* S migration in bulk fcc Rh: RPBE (remark: the same calculation in r2SCAN missed its lab check) activation energy including any defect formation 2.07 eV
* Al–Cp bond cleavage in adsorbed Al(CH3CH(CH2)CH3)(Cp) that leaves both Al(CH3CH(CH2)CH3) and Cp bound to Al/Rh-terminated RhAl(110): rev-vdW-DF2 (remark: this method missed its lab check) activation barrier from the adsorbed reactant 0.26 eV
* β-Si3N4, Cr incorporated on the Si sublattice, spin state with total moment 3 μB for defect charge -1 and 4 μB for defect charge -2: DD-r2SCAN mass-weighted displacement ΔQ between the charge states (-1/-2) 1.23 amu^½ Å, largest displacement of an atom between the charge states (-1/-2) 0.13 Å
* cubic RhSi (P213, no. 198): r2SCAN + defect scattering theory (remark: not checked against measurements; only the initial slope, as a whole at.% may add far less) residual resistivity per at.% of excess Si (dilute limit, with Rh vacancy as the compensating defect) 200 μΩ cm
* free pair of neutral niobium and tantalum atoms, lowest electronic state found, relative to the separated-atom limit: scalar-relativistic ωB97M-V (remark: not checked against measurements) interaction energy (0.8 Å apart) 595.6 eV, interaction energy (0.9 Å apart) 354.2 eV, interaction energy (1 Å apart) 211.9 eV
* gas-phase reaction [NbBr5]2 → 2 NbBr5: ωB97M-V//PBE0-D3(BJ) (remark: not checked against measurements) dissociation enthalpy at 298 K 53.7 kJ/mol, Gibbs energy of reaction at 298 K and 1 bar -4 kJ/mol, Gibbs energy of reaction at 500 K and 1 bar -47 kJ/mol, Gibbs energy of reaction at 700 K and 1 bar -90 kJ/mol
* amorphous InGaZnO4, O atom (neighbours Ga at 1.87 Å (which has 4 O), Ga at 1.87 Å (4 O), In at 2.11 Å (5 O); 2.53 Å from the defect) at an O vacancy holding one H (charge +1; as H on metal; the missing O was bonded to 3 In and 1 Ga; nearest metals In at 2.1 Å, In at 2.2 Å, Ga at 2.3 Å, In at 2.3 Å and Ga at 3.3 Å): HSE06 ΔSCF on r2SCAN geometries (remark: not checked against measurements; a learned potential made the glass; without the cell's charged background, about 0.2 eV higher per unit of positive charge) core-level O 1s binding-energy shift (relative to its element's mean in the defect-free film) 0.96 eV
* non-crystalline In–Ga–Zn oxide with [In]:[Ga]:[Zn] = 2:1:1, O atom (bonded to 2 In and 2 Zn; 2.94 Å from the defect) at an O vacancy holding two H (charge +2; as one H on metal and a hydroxyl; the missing O was bonded to 2 In and 2 Zn; nearest metals Zn at 1.9 Å, In at 2.2 Å, In at 2.2 Å, Zn at 2.6 Å and Zn at 3.5 Å): LAK on r2SCAN geometries (remark: such values missed their lab check; a learned potential made the glass) quadrupole coupling C_Q of ¹⁷O -2.10 MHz